Simulation summary

PBE run on Ti2OS2 (P-6m2), (11-20) surface, 8.4 Å film finished: density of states within about 0.2 eV of the Fermi level = 0.346 states/eV per atom
LDA run on CoNiSi₄ (R3̄m, #166), Cu_{Ni}, on 1 of 4 sublattice sites finished: density of states within about 0.4 eV of the Fermi level = 0.203 states/eV per atom
r2SCAN run on InGa₂Al₃N₆ (P1, #1), Va_{Ga} (q = 0) (site 1 of 2), simulation box of 24 atoms finished: net spin moment of the cell = 3 μB, largest spin moment on one atom = 0.521 μB
PET-OMAD-S (machine-learned potential) run on ordered MgGe₀.₅Si₀.₅N₂ (Pc, #7) finished: formation energy = -1.00 eV per atom
PBE run on rock-salt MgSe (Fm-3m), (001) surface, 13.6 Å film finished: theoretical band gap = 1.78 eV [observed: bulk MgSe (zinc blende, F-43m): band gap 4.05 eV (300 K)]
PBEsol+D3(BJ) run on RbMgBO₃ (P6₃/mmc, #194), Ge_{B}, on 1 of 6 sublattice sites (remark: doubtful: it includes the strain energy of another functional's geometry) finished: substitution energy = 4.13 eV
r2SCAN+D3(BJ) run on rhombohedral Bi₂Se₃ (R3̄m, #166), nanosheet, layer count 3 finished: cleavage energy = 0.32 J/m²
HSE06@PBE run on 3R-MoS2 (R3m), sheet, 1 layer finished: theoretical smallest direct gap = 2.301 eV
r2SCAN run on InGa₃Al₂N₆ (P3m1, #156), Nᵢ (q = 0), 36-atom cell, chemical potentials of the pure elements (remark: doubtful: it includes the strain energy of another functional's geometry) finished: formation energy = 3.60 eV
LAK run on fluorite-type CoSi₂, Ni_{Co}, on 1 of 8 sublattice sites (remark: doubtful: it includes the strain energy of another functional's geometry) finished: substitution energy = -0.40 eV
r2SCAN run on ordered Mg₀.₅Zn₀.₅O (Cm, #8), Cu_{Zn} (site 3 of 3), dopant: Cu, 11.1% finished: lattice constant a = 10.68 Å, lattice constant b = 3.213 Å, lattice constant c = 9.141 Å, mean distance from the doped site to its 4 nearest neighbours = 1.986 Å, change in volume per atom = -0.094 %
PBEsol run on Tl₃Al₃P₃SbAs₂ (P31m, #157), Va_{Tl} (q = 0) (next to 3 P and 1 Sb), simulation box of 36 atoms finished: mean outward shift of the defect site's first shell of neighbours = -0.301 Å, largest shift of a host atom = 0.329 Å
PBE run on SnPtTe₄ (C2/m, #12), (100) face, 5.5-Å-thick slab (remark: doubtful: the gap is so narrow that the bands may be crossed or inverted) finished: theoretical smallest direct gap = 0.538 eV
LDA run on ordered In₀.₂₅Ga₀.₂₅Al₀.₅N (I4̄, #82), (100) face, 6.8-Å-thick slab finished: ionization potential = 4.99 eV
PBEsol run on NiCo₂Si₆ (P3̄m1, #164), (112̄0) face, 3.8-Å-thick slab finished: density of states within about 0.2 eV of the Fermi level = 0.521 states/eV per atom
PBEsol run on ordered Hf₀.₂₅Zr₀.₂₅Ti₀.₅O₂ (Pm, #6), In_{Ti} (site 2 of 2), on 1 of 4 sublattice sites finished: lattice constant a = 6.349 Å, lattice constant b = 3.920 Å, lattice constant c = 9.316 Å, mean distance from the doped site to its 5 nearest neighbours = 2.106 Å, change in volume per atom = 3.980 %